Simulation summary

alpha-alumina in R3̄c, magnesium atom occupying an aluminum lattice site adjacent to a hafnium atom occupying an aluminum lattice site, charge -1, spin 1/2, about C3 symmetry, nucleus: O with 3 Al at 1.83 to 1.96 Å and 1 Hf at 2.05 Å, 2.05 Å from the atom with the most spin, mean of 3 alike / HSE / ¹⁷O Fermi contact term 1.48 MHz / axial component of the ¹⁷O hyperfine tensor, (A∥ − A_iso)/2 -3.27 MHz / e²qQ/h for ¹⁷O 2.64 MHz / quadrupole asymmetry parameter 0.87 / ∫(ρ↑ − ρ↓) dV over the atom's Voronoi cell 0.046 electrons / p-orbital spin population in the atom's PAW sphere 0.007 electrons
hafnium oxide, O PKA, monoclinic baddeleyite, a < b < c, β = 99°, PKA site CN = 3 (Hf), N = 192 atoms, T = 0 K, recoil angle ≈ 3° to [100] and 34° to a bonded neighbor's direction, O atom 2.8 Å ahead at impact parameter 1.1 Å, E_PKA = 27.1 eV, one MD run / HSE06 on r2SCAN geometries (remark: not checked against measurements) / total formation energy of the relaxed residual defects 5.08 eV
cubic yttrium oxide, sulfur interstitial, ground-state configuration along the migration path / GGA-PBEsol (remark: not checked against measurements) / charge-state +2 relaxation volume, Fermi level pinned to the valence band edge 15.1 Å^3 / Ω_rel for q = +2 with EF at the conduction-band minimum 23.3 Å^3
amorphous In-Zn mixed oxide with a molar In-to-Zn ratio of 2:1, O atom (bonded to 3 In; 3.79 Å from the defect) at interstitial H (charge -1; as H on metal; nearest metals Zn at 1.6 Å, Zn at 1.8 Å, Zn at 2.9 Å, In at 2.9 Å and In at 3.1 Å) / r²SCAN (remark: such values missed their lab check; a learned potential made the glass; usually not the lowest form at this charge) / ¹⁷O QCC (C_Q) 2.61 MHz / η (EFG) 0.57
amorphous-phase InGaZnO₄, 16 O atoms (those within 4 Å of the defect) at an O vacancy holding one H (charge -1; as H on metal; the missing O was bonded to 1 In and 2 Ga; nearest metals Ga at 1.7 Å, Ga at 1.8 Å, In at 2.4 Å, Zn at 2.8 Å and Zn at 3.2 Å) / r²SCAN (remark: not checked against measurements; a learned potential made the glass; metals trap two of the electrons, and in HSE06 such forms are almost never as stable as charge +1; without the cell's charged background, about 0.2 eV higher per unit of positive charge) / mean initial-state ΔEB(O 1s) relative to the same atoms with no defect -0.09 eV
cubic trimolybdenum silicide in Pm3̄n, Sn impurity, chemical potentials bounded by the elemental phases or spontaneous vacancy formation, competing compounds not considered / optB86b-vdW on r2SCAN geometries (remark: the same calculation in r2SCAN missed its lab check; this route is in doubt) / activation energy for Mo-vacancy-mediated diffusion at equilibrium under Mo-rich conditions, referenced to the most stable site 6.65 eV / Q (V_Mo mechanism, equilibrium, Si-rich, from the most stable site) 4.62 eV
the reaction Ni(cyclo[CCHCHCHCH])(NO)* → Ni(NO)* + cyclo[CCHCHCHCH]* on Al-terminated Ni2Al3(10-11) / harmonic transition-state theory on r2SCAN+rVV10//rev-vdW-DF2 (remark: the same calculation in rev-vdW-DF2 missed its lab check on barriers; the surface itself rearranges; a lower path, on which other bonds change too, may exist; DFT didn't follow the whole path) / log₁₀ of the forward rate constant kf (s⁻¹) at 200 °C -4.7 / log₁₀ of the forward rate constant kf (s⁻¹) at 300 °C -1.6 / log₁₀ of the forward rate constant kf (s⁻¹) at 400 °C 0.7
zinc-blende boron phosphide, fluorine atom occupying a phosphorus lattice site, spin-1/2 defect with net charge -1, F in an off-center position / GGA-PBEsol (remark: from a small supercell, whose images affect the defect strongly) / on-site force constant of F along the softest direction 2.9 eV/Å² / F self-force constant in the principal direction of intermediate stiffness 3.2 eV/Å² / largest eigenvalue of the on-site force-constant matrix of F 20.7 eV/Å²
gas-phase ion-pair formation e⁻ + PMe2(NEtMe) → PMe(NEtMe)⁺ + CH3⁻ + e⁻ / PBE0-D3(BJ)//ωB97X-D3(BJ) (remark: not checked against measurements) / Eth (thermochemical, 0 K) 9.13 eV
adsorbate-free Mo(110), reacted SF4 (split into S (on Mo) and 4 × F (on Mo)), surface coverage 0.89 nm⁻² / r2SCAN on r2SCAN+rVV10 geometries (remark: other products may be lower) / work function after adsorption 4.79 eV
elementary step *NH₃ → *NH₂ + *H on Ru(0001) in the presence of 1.9 adsorbed MeCp per nm², surface cell area 1.59 nm² / optB88-vdW//rev-vdW-DF2 (remark: the same calculation in rev-vdW-DF2 missed its lab check on clean surfaces' barriers; any barrier to entering the layer is left out) / apparent activation energy relative to the gas-phase reactant 0.24 eV
zinc-blende ZnS in F-43m, Be migration by the vacancy mechanism, path: the lowest for long-range travel, on Zn's site, paired with a vacancy of Zn, charge -2 / r²SCAN (remark: not checked against measurements) / migration energy barrier 1.65 eV / migration volume ΔVm = ∂Em/∂P 5.4 Å^3 / strain derivative of the migration barrier for biaxial strain in the (001) plane (tensile positive), minimum over orientations -60 meV/% / strain derivative of the migration barrier for biaxial strain in the (001) plane (tensile positive), maximum over orientations 19 meV/% / lower limit over orientations of the slope of hopping barrier versus tensile strain, uniaxial loading along [110] -47 meV/% / (∂Em/∂ε)_max over orientations, uniaxial stress along [110], tension positive 25 meV/%